crystal & space group & system & method & remark & result \\
\hline
clean m-ZrO$_2$($\bar{1}$11) & - & top Zr atom (originally bonded to 6 O) carrying 3 HCOO (the surface has 3 H on its O atoms), 1.33 nm² slab cell & r2SCAN+rVV10 & a state may be metastable & Bader charge of the Zr atom 2.72 e; total Bader charge of the ligands -2.26 e; outward displacement of the Zr atom 0.05 Å; length of the Zr atom's shortest bond to the surface 2.08 Å; number of the Zr atom's remaining bonds to the surface 5 \\
amorphous oxide of Ga and Zn in the atomic ratio 1:2 & - & O vacancy holding one H (charge 0; with one electron trapped on metals) & LAK on r2SCAN geometries & not checked against measurements; a learned potential made the glass; such forms are almost never the stable ones; some sites may ionize in a larger cell & standard deviation of the whole ESR pattern from In, Ga and H hyperfine splittings (mean over 10 sites) 69.5 mT; standard deviation of the whole ESR pattern from In, Ga and H hyperfine splittings (lowest of 10 sites) 1.8 mT; standard deviation of the whole ESR pattern from In, Ga and H hyperfine splittings (highest of 10 sites) 131.1 mT; scatter (1σ) of the standard deviation of the whole ESR pattern from In, Ga and H hyperfine splittings (over 10 sites) 44.4 mT \\
B3 aluminum arsenide & - & Sr at the Al position (Sr$_\text{Al}$), chemical potentials referenced to the elemental phases & r2SCAN with HSE06 band edges & not converged with the cell's size; not checked against measurements & formation energy with Fermi level in mid gap 1.31 eV; most stable charge with Fermi level in mid gap -1 e \\
vacancy at a S site in free-standing monolayer puckered SnS & - & - & dielectric-dependent range-separated hybrid r2SCAN & such values missed their lab check & transition level above valence band (+1/0) 1.24 eV; transition level below conduction band (+1/0) 1.84 eV; transition level relative to the vacuum level (+1/0) -4.43 eV; transition level above valence band (0/-1) 2.25 eV; transition level below conduction band (0/-1) 0.84 eV; transition level relative to the vacuum level (0/-1) -3.42 eV \\
gas-phase dissociative electron attachment e⁻ + TaCl4(OMe) → TaCl4 + OCH3⁻ & - & - & B2GP-PLYP-D3(BJ)//ωB97X-D3(BJ) & not checked against measurements & thermochemical threshold energy at 0 K 2.75 eV \\
lone Pt ad-atom on Ag(111) & - & unreacted with the surface & r2SCAN+rVV10 & this method missed its lab check & binding energy against the free atom (positive if bound) 4.04 eV \\
zinc-blende SiGe & - & vacancy–vacancy defect pair (V$_\text{Si}$–V$_\text{Ge}$), an ordered alloy, charge -2, spin 1, about Cs symmetry, nucleus: Ge with 4 Si at 2.40 to 2.43 Å, 4.06 Å from the atom with the most spin, mean of 2 alike & PBEsol on HSE06 geometries & not a gapped ground state in this method; the isotropic part lacks core polarization & isotropic ⁷³Ge hyperfine coupling a -5.82 MHz; axial ⁷³Ge hyperfine coupling b (A∥ = a + 2b) -0.77 MHz \\
gaseous RuBr(CO)3⁺ & - & singlet, cation of: bromotricarbonylruthenium & ωB97X-D3(BJ) & - & Ru-Br distance 2.322 Å; shortest Ru-C distance (center to ligand) 1.868 Å; longest Ru-C distance (center to ligand) 1.975 Å; smallest Br-Ru-C angle 102 degrees; largest Br-Ru-C angle 162 degrees; smallest C-Ru-C angle 90 degrees \\
HfO$_2$($\bar{1}$11) (monoclinic, hydroxylated, 2.3 terminal OH nm⁻² + 2.3 bridging OH nm⁻²) & - & F atom (bonded to Cl, and to Hf of the surface) of intact adsorbed ClF3, surface concentration Γ = 0.76 nm⁻² & PBEsol ΔSCF on r2SCAN+rVV10 geometries & not checked against measurements; partly dissociated, with a bond stretched by over 18%; at best metastable, as a reacted form is lower; less sure, as electrons probably drifted into a level that the hole pulls down & core-level F 1s binding-energy shift (relative to F bonded to Cl in gaseous ClF3, 1.71 Å from its heavy neighbour) -1.66 eV \\
silicon carbodiimide nitride & Aea2 & As at the C position (As$_\text{C}$) & DFT-r2SCAN & - & unpaired electrons (charge 0) 1; unpaired electrons (charge -1) 0.0 \\
third transition state of NH$_3$-aided water attack on the silicon nitride model cluster Si(OH)$_3$-NHSiH$_3$ in aqueous solution (Si–N cleavage pathway) & - & 3 further explicit waters, etchant at 1 mol/L, associative path; at this point: H transfer & ωB97M-V/SMD//B3LYP-D4 & - & Si-N Wiberg bond order (bond to the leaving group) 0.51; intrinsic atomic orbital charge on the central Si 1.83 e; intrinsic atomic orbital charge on the leaving N -1.08 e \\
clean (010) facet of β-Ga$_2$O$_3$ & - & reaction Ga(tfac)3* + 3 H* (on O) → Ga vacancy holding 3 H + Ga(tfac)3(g) (tfac = trifluoroacetylacetonate) at a top Ga atom (originally bonded to 3 O), 1.37 nm² slab cell & HSE06-D3(BJ)//r2SCAN+rVV10 & not checked against measurements; a state may be metastable; crowded by its periodic images; the surface is metastable, as it has a lower form & desorption energy of the etch product 4.04 eV \\